{"formula": "cubic Ca3AuN", "sg": "Pm-3m, #221", "xc": "r²SCAN+rVV10", "compression modulus [GPa]": 62}
{"formula": "tetragonal HfAl2Ge", "sg": "I4/mmm, #139", "xc": "r²SCAN", "formation energy from the elements [eV per atom]": -0.38}
{"formula": "orthorhombic LiTi3O4", "sg": "Amm2, #38", "xc": "r²SCAN", "magnetization M [Bohr magnetons per atom]": 0.00}
{"formula": "TlIn7P8S32", "sg": "I-4", "case": "(100) surface", "xc": "r²SCAN+rVV10", "ionization potential (semilocal DFT) [eV]": 6.81, "χ (semilocal DFT) [eV]": 4.71}
{"formula": "trigonal Cs2Ni2C6O15", "sg": "P-31c, #163", "xc": "r²SCAN+U", "average volume per atom [Å³ per atom]": 14.9}
{"formula": "orthorhombic Na2SiS3", "sg": "Cmc2_1, #36", "xc": "r²SCAN", "compression modulus [GPa]": 32}
{"formula": "YIn3Se6", "sg": "R3", "xc": "r²SCAN+rVV10", "hydrogenic donor ionization energy E_D [meV]": 3.6, "effective donor Bohr radius a_D [Å]": 93.9, "static dielectric constant for point-charge screening": 21.6}
{"formula": "B2 NiGa", "case": "compare: structure", "xc": "GGA-PBEsol", "electronic band gap from the PBE functional revised for solids (PBEsol) [eV]": 0.00}
{"formula": "rhombohedral YPaO4", "sg": "R-3m, #166", "xc": "HSEsol", "computed energy gap [eV]": 3.99}
{"formula": "tetragonal ZnIn2S4", "sg": "I-4, #82", "xc": "r²SCAN+rVV10", "formation energy from the elements [eV per atom]": -0.81}
{"formula": "Al31VTe18S30", "sg": "P1", "xc": "r²SCAN", "density ρ [g/cm³]": 3.26, "formation energy with respect to competing phases [meV/atom]": 21, "atomisation energy per atom [eV per atom]": 4.05}
{"formula": "(321)-oriented tetragonal Th5AgIn2 surface", "sg": "I4/mcm, #140", "xc": "r²SCAN", "electron work function [eV]": 3.47}